Calculated properties

crystal, symmetry, system, functional, result
Cu3PtCd8, Pm-3m, -, PBEsol, longitudinal speed of sound in a polycrystal 3.164 km/s; transverse speed of sound in a polycrystal 1.019 km/s; elastic Debye temperature 127.5 K
CGe2Si7, R3m, -, PET-OMat-S (machine-learned potential), bulk modulus 86 GPa
AlO4ScZn, R3m, [0001] axis strained uniaxially by +2.4%, mTASK, theoretical band gap 4.91 eV
Al4Si4Te3S, Pm, -, rVV10, hole mass (harmonic mean over directions) 0.384 m_e; shear modulus (Hill average) 20.25 GPa; Young's modulus (Hill average) 50.77 GPa; highest zone-centre vibration of the computed cell 469.7 cm⁻¹; energy of mixing from AlSiTe and AlSiS in the R-3m structure 10.84 meV/atom; Poisson's ratio (Hill average) 0.254